We ran r2SCAN+rVV10 on Rh3Pt4Cu2 (space group C2/m) and found that its highest magnetic moment on any atom is 0.28 μB, its μ_0M_s is 0.09 T and its abs((N_↑ − N_↓)/(N_↑ + N_↓)) at E_F is 4 %.
When Mn₂MoB₄ (space group Immm) is calculated with DFT-r2SCAN, the highest magnetic moment on any atom is 2.21 μB, the μ_0M_s is 0.83 T, the abs((N_↑ − N_↓)/(N_↑ + N_↓)) at E_F is 23 % and the energy gain of the FM state over the most stable alternative spin configuration is 13 meV per magnetic atom.
We ran DFT-r2SCAN on CoRh2Zn (space group Fm-3m) and found that its highest magnetic moment on any atom is 2.44 μB, its μ_0M_s is 0.85 T, its abs((N_↑ − N_↓)/(N_↑ + N_↓)) at E_F is 81 % and its energy gain of the FM state over the most stable alternative spin configuration is 80.1 meV per magnetic atom.
We ran DFT-r2SCAN on Ba2FeIO6 (space group Cm) and found that its highest magnetic moment on any atom is 3.58 μB, its μ_0M_s is 0.00 T and its energy gain of the FM state over the most stable alternative spin configuration is -99.7 meV per magnetic atom.
We ran DFT-r2SCAN on Ru₂CeP₂ (space group I4/mmm) (remark: the magnetic order is undecided) and found that its highest magnetic moment on any atom is 0.71 μB, its μ_0M_s is 0.09 T, its abs((N_↑ − N_↓)/(N_↑ + N_↓)) at E_F is 30 % and its energy gain of the FM state over the most stable alternative spin configuration is 2 meV per magnetic atom.
When Mn3CuAg (space group P4/nmm) is calculated with DFT-r2SCAN, the highest magnetic moment on any atom is 3.89 μB, the μ_0M_s is 0.00 T and the abs((N_↑ − N_↓)/(N_↑ + N_↓)) at E_F is 0.0 %.
When MnGeTe₂ (space group Pm) is calculated with r2SCAN+rVV10, the highest magnetic moment on any atom is 4.41 μB, the μ_0M_s is 0.00 T and the energy gain of the FM state over the most stable alternative spin configuration is -76 meV per magnetic atom.
We ran DFT-r2SCAN on Ce2Rh3Ga (space group R-3m) (remark: the magnetic order is undecided) and found that its highest magnetic moment on any atom is 0.66 μB, its μ_0M_s is 0.15 T, its abs((N_↑ − N_↓)/(N_↑ + N_↓)) at E_F is 40 % and its energy gain of the FM state over the most stable alternative spin configuration is 1 meV per magnetic atom.
When MoF3 (space group R-3c) is calculated with DFT-HSE06, the highest magnetic moment on any atom is 1.71 μB and the μ_0M_s is 0.00 T. When it is measured, the ordered moment is 3 μB (rhombohedral VF3 type, for Mo, approximate, neutron diffraction).
When RuB₈O₆ (space group P3̄) is calculated with DFT-r2SCAN, the highest magnetic moment on any atom is 1.47 μB, the μ_0M_s is 0.00 T, the abs((N_↑ − N_↓)/(N_↑ + N_↓)) at E_F is 0.0 % and the energy gain of the FM state over the most stable alternative spin configuration is -28 meV per magnetic atom.
We ran r2SCAN+rVV10 on VMnTl₂Cl₆ (space group Fm3̄m) and found that its highest magnetic moment on any atom is 4.38 μB, its μ_0M_s is 0.00 T and its energy gain of the FM state over the most stable alternative spin configuration is -2.1 meV per magnetic atom.
When UBC (space group Cmcm) is calculated with DFT-r2SCAN, the highest magnetic moment on any atom is 0.96 μB, the μ_0M_s is 0.00 T, the abs((N_↑ − N_↓)/(N_↑ + N_↓)) at E_F is 0.0 % and the energy gain of the FM state over the most stable alternative spin configuration is -23 meV per magnetic atom.